Calculated properties

Li2CoSnO4 (space group No. 10) by r2SCAN → formation energy -1.80 eV per atom
GaAl3PAs3 (space group No. 6) by PET-OMAD-S (machine-learned potential) → formation energy -0.43 eV per atom
MnIn12 (space group No. 204) by SevenNet-l3i5 (machine-learned potential) → formation energy 0.04 eV per atom
BeMgSn2As4 (space group No. 121) by rVV10 → formation energy -0.22 eV per atom
Mg4Hg2Te3S3 (space group P1) by LDA (remark: doubtful: it includes the strain energy of another functional's geometry) → formation energy -0.86 eV per atom
Mg2Mn2SeTe3 (space group No. 115) by PBEsol (remark: not the ground state) → formation energy -0.41 eV per atom
BeLiVO4 (space group I-4) by LDA → formation energy -2.71 eV per atom
AgInGa4Te4Se4 (space group P-42m) by r²SCAN+D4 → formation energy -0.47 eV per atom